First-principles data

1. Be$_{2}$B$_{2}$O$_{5}$ (space group Cmc2$_{1}$), temperature: 900: Boltzmann equation in r2SCAN average lattice thermal conductivity at 900 K from the Boltzmann transport equation with r2SCAN 15.03 W m-1 K-1, r2SCAN BTE phonon thermal conductivity κ$_{ph}$ in the direction of poorest heat conduction at 900 K 11.06 W m-1 K-1, ratio of largest to smallest principal lattice thermal conductivity at 900 K from the phonon Boltzmann equation at the r²SCAN level 1.85, average phonon linewidth-to-frequency ratio at 900 K from the Boltzmann transport equation with r2SCAN 2.30 %, ratio of coherence conductivity κ$_{c}$ to total lattice thermal conductivity κ$_{L}$ at 900 K (BTE with the r2SCAN functional) 11.00 %